Calculated properties

- cerium niobium vanadium oxide Ce2NbVO8 in I-4, No. 82: DFT (PBEsol) (remark: doubtful) DOS within ~0.4 eV of EF 0.837 states/eV per atom, spin polarization around the Fermi energy 88.39 %
- WNb5C3B3 in P3m1, No. 156, external pressure of 7.5 GPa: DFT (PBE) DOS within ~0.4 eV of EF 0.431 states/eV per atom
- titanium molybdenum rhenium sulfide TiMo2ReS8 in Pmm2, No. 25, (010)-plane biaxial strain: +1%, cell clamped out of plane: GFN1-xTB (tight binding) DOS within ~0.4 eV of EF 0.578 states/eV per atom
- Ta2Si4C5 in R-3m, No. 166: DFT (PBEsol) DOS within ~0.4 eV of EF 0.179 states/eV per atom
- titanium molybdenum vanadium telluride TiMo2VTe8 in Pm, No. 6: r²SCAN+rVV10 DOS within ~0.4 eV of EF 0.468 states/eV per atom
- pyrite-type CuS2, -2% uniaxial strain parallel to [111]: DFT-LDA DOS within ~0.4 eV of EF 0.496 states/eV per atom
- TaWO4 in P-421m, +3% uniaxial strain along [100], other dimensions held: DFT (PBEsol) DOS within ~0.4 eV of EF 0.384 states/eV per atom, E_strained − E_unstrained 12.05 meV atom⁻¹, σ (uniaxial, tension positive) 11.65 GPa
- Zr2TiMoSe8 in P2/m, -3% uniaxial strain along [010]: vdW-DF-cx (remark: doubtful: the average over energy may be far from the value at the Fermi level itself, and can even change the other way) DOS within ~0.4 eV of EF 0.457 states/eV per atom